LAK on r2SCAN geometries gives a Zn atom (bonded to 4 O; 3.53 Å from the defect) at an O vacancy (charge +2; the missing O was bonded to 3 In and 1 Ga; nearest metals In at 2.0 Å, Ga at 2.2 Å, In at 2.4 Å, In at 2.8 Å and Zn at 3.5 Å) in low-density amorphous structure of InGaZnO<sub>4</sub> at 4.75 grams per cubic centimetre (remark: such values missed their lab check; a learned potential made the glass) a quadrupole coupling C_Q of ⁶⁷Zn of -18.3 MHz.

r2SCAN with semicore states gives a Zn atom (bonded to 4 O at 1.94 to 2.03 Å) in amorphous mixed oxide of indium, gallium and zinc in the atomic proportions 1:1:4 (defect-free, melt-quenched sample 3) (remark: such values missed their lab check; a learned potential made the glass) a quadrupole coupling C_Q of ⁶⁷Zn of -16.0 MHz.